Calculated properties

Within DFT-HSE06, Ca$_2$Cu$_6$P$_5$ (I4/mmm, no. 139) (r2SCAN-optimized geometry) is found to have a (ρ₀λ)_a, constant mean free path of 29.0 ×10⁻¹⁶ Ω m², a resistivity–mean free path product for transport along c, constant-λ approximation of 58.6 ×10⁻¹⁶ Ω m² and a resistivity-mean free path product ρλ in the constant-λ approximation (from the orientationally averaged conductivity) of 34.8 ×10⁻¹⁶ Ω m².

Ni3C (R-3c) (r2SCAN structure) was studied in DFT-r2SCAN, where its (ρ₀λ)_a, constant mean free path equals 11.7 ×10⁻¹⁶ Ω m², its resistivity–mean free path product for transport along c, constant-λ approximation equals 9.01 ×10⁻¹⁶ Ω m² and its resistivity-mean free path product ρλ in the constant-λ approximation (from the orientationally averaged conductivity) equals 10.6 ×10⁻¹⁶ Ω m².

Within r²SCAN with spin–orbit coupling, LuCuSb$_2$ (P4/nmm, no. 129) (r2SCAN-optimized geometry) is found to have a (ρ₀λ)_a, constant mean free path of 15.5 ×10⁻¹⁶ Ω m², a resistivity–mean free path product for transport along c, constant-λ approximation of 44.9 ×10⁻¹⁶ Ω m² and a resistivity-mean free path product ρλ in the constant-λ approximation (from the orientationally averaged conductivity) of 19.9 ×10⁻¹⁶ Ω m².

Within DFT-PBEsol, Pt$_2$Ga (Pmma, no. 51) (r²SCAN geometry, b < c < a setting) is found to have a (ρ₀λ)_a, constant mean free path of 60.4 ×10⁻¹⁶ Ω m², a (ρ₀λ)_b, constant mean free path of 41.1 ×10⁻¹⁶ Ω m², a resistivity–mean free path product for transport along c, constant-λ approximation of 81.7 ×10⁻¹⁶ Ω m² and a resistivity-mean free path product ρλ in the constant-λ approximation (from the orientationally averaged conductivity) of 56.4 ×10⁻¹⁶ Ω m².

Within DFT-PBEsol, Pd$_5$AlI$_2$ (I4/mmm, no. 139) (r2SCAN-optimized geometry) (remark: without dispersion, so weakly bound layers or chains may lie too far apart) is found to have a (ρ₀λ)_a, constant mean free path of 29.3 ×10⁻¹⁶ Ω m², a resistivity–mean free path product for transport along c, constant-λ approximation of 144 ×10⁻¹⁶ Ω m² and a resistivity-mean free path product ρλ in the constant-λ approximation (from the orientationally averaged conductivity) of 39.9 ×10⁻¹⁶ Ω m².

eta2-CuAl (C2/m, no. 12) was studied in TASK (remark: not checked against measurements), where its product of resistivity and mean free path along the a axis, (ρλ)_xx, constant-λ model equals 15.1 ×10⁻¹⁶ Ω m², its (ρλ)_yy along b, constant mean free path equals 11.3 ×10⁻¹⁶ Ω m², its (ρλ)_zz, constant mean free path equals 12.1 ×10⁻¹⁶ Ω m², its ρ$_{xz}$ λ in the constant-mean-free-path approximation equals 1.94 ×10⁻¹⁶ Ω m² and its product of bulk resistivity and electron mean free path, averaged over current directions, with constant mean free path equals 12.5 ×10⁻¹⁶ Ω m².

Within DFT-PBEsol, B2 ScAg (Pm-3m) (remark: not checked against measurements) is found to have a product of bulk resistivity and electron mean free path, ρ₀λ, for constant mean free path of 10.1 ×10⁻¹⁶ Ω m².

Within DFT-r2SCAN, calcium subnitride (Ca$_2$N) (R$\bar{3}$m, no. 166) (r2SCAN-optimized geometry) (remark: without dispersion, so weakly bound layers or chains may lie too far apart) is found to have a (ρ₀λ)_a, constant mean free path of 22.4 ×10⁻¹⁶ Ω m², a resistivity–mean free path product for transport along c, constant-λ approximation of 334 ×10⁻¹⁶ Ω m² and a resistivity-mean free path product ρλ in the constant-λ approximation (from the orientationally averaged conductivity) of 32.5 ×10⁻¹⁶ Ω m².

SrAl$_2$ (Imma, no. 74) (DFT-r2SCAN optimised structure, a$_0$ < c$_0$ < b$_0$) was studied in LAK, where its (ρ₀λ)_a, constant mean free path equals 41.2 ×10⁻¹⁶ Ω m², its (ρ₀λ)_b, constant mean free path equals 103 ×10⁻¹⁶ Ω m², its resistivity–mean free path product for transport along c, constant-λ approximation equals 87.8 ×10⁻¹⁶ Ω m² and its resistivity-mean free path product ρλ in the constant-λ approximation (from the orientationally averaged conductivity) equals 66.1 ×10⁻¹⁶ Ω m².

Within DFT-r2SCAN, YNiP (P6$_3$/mmc, no. 194) (r2SCAN-optimized geometry) is found to have a (ρ₀λ)_a, constant mean free path of 14.8 ×10⁻¹⁶ Ω m², a resistivity–mean free path product for transport along c, constant-λ approximation of 19.6 ×10⁻¹⁶ Ω m² and a resistivity-mean free path product ρλ in the constant-λ approximation (from the orientationally averaged conductivity) of 16.1 ×10⁻¹⁶ Ω m².

ZrMoGe (Pnma) (r2SCAN structure, axes b < a < c) was studied in DFT-r2SCAN, where its (ρ₀λ)_a, constant mean free path equals 18.5 ×10⁻¹⁶ Ω m², its (ρ₀λ)_b, constant mean free path equals 30.2 ×10⁻¹⁶ Ω m², its resistivity–mean free path product for transport along c, constant-λ approximation equals 21.5 ×10⁻¹⁶ Ω m² and its resistivity-mean free path product ρλ in the constant-λ approximation (from the orientationally averaged conductivity) equals 22.4 ×10⁻¹⁶ Ω m².

cuprous phosphide (Cu$_3$P) (P6$_3$cm, no. 185) (r2SCAN-optimized geometry) was studied in DFT-PBEsol, where its (ρ₀λ)_a, constant mean free path equals 53.9 ×10⁻¹⁶ Ω m², its resistivity–mean free path product for transport along c, constant-λ approximation equals 66.8 ×10⁻¹⁶ Ω m² and its resistivity-mean free path product ρλ in the constant-λ approximation (from the orientationally averaged conductivity) equals 57.6 ×10⁻¹⁶ Ω m².

B19 WIr (after r2SCAN structural relaxation, unit cell with b < a < c) was studied in DFT-r2SCAN, where its (ρ₀λ)_a, constant mean free path equals 6.91 ×10⁻¹⁶ Ω m², its (ρ₀λ)_b, constant mean free path equals 6.89 ×10⁻¹⁶ Ω m², its resistivity–mean free path product for transport along c, constant-λ approximation equals 9.31 ×10⁻¹⁶ Ω m² and its resistivity-mean free path product ρλ in the constant-λ approximation (from the orientationally averaged conductivity) equals 7.55 ×10⁻¹⁶ Ω m².

Within DFT-PBEsol, iridium ditelluride (IrTe$_2$) (P$\bar{3}$m1, no. 164) (r2SCAN-optimized geometry) (remark: without dispersion, so weakly bound layers or chains may lie too far apart) is found to have a (ρ₀λ)_a, constant mean free path of 11.5 ×10⁻¹⁶ Ω m², a resistivity–mean free path product for transport along c, constant-λ approximation of 22.7 ×10⁻¹⁶ Ω m² and a resistivity-mean free path product ρλ in the constant-λ approximation (from the orientationally averaged conductivity) of 13.8 ×10⁻¹⁶ Ω m².

Within LAK, La$_2$CCl (R$\bar{3}$m, no. 166) (r2SCAN-optimized geometry) is found to have a (ρ₀λ)_a, constant mean free path of 15.8 ×10⁻¹⁶ Ω m², a resistivity–mean free path product for transport along c, constant-λ approximation of 80.6 ×10⁻¹⁶ Ω m² and a resistivity-mean free path product ρλ in the constant-λ approximation (from the orientationally averaged conductivity) of 21.6 ×10⁻¹⁶ Ω m².

Within LAK, Pu2C3-type diyttrium tricarbide (r2SCAN-optimized geometry) is found to have a product of bulk resistivity and electron mean free path, ρ₀λ, for constant mean free path of 60.4 ×10⁻¹⁶ Ω m².